Compound; Space group; Case; Functional; Remark; ΔE_sub [eV]
tetragonal Fe₂UP₂; I4/mmm; ruthenium-on-iron substitution, 1 in 10; PET-OMat-S (machine-learned potential); -; 0.35
Na2PbMnCl6; R3; Se substituting for Cl (site 1 of 2), 1 in 24; GGA-PBEsol; -; 2.23
hexagonal Ag₄YMg₆; P-6m2; lithium-on-magnesium substitution (4-fold site), 1 in 18; SCAN; doubtful: it includes the strain energy of another functional's geometry; 0.10
V5Sb4; I4/m; Mo substituting for V (12-fold site), 1 in 15; HSE06 hybrid DFT; doubtful: it includes the strain energy of another functional's geometry; 0.17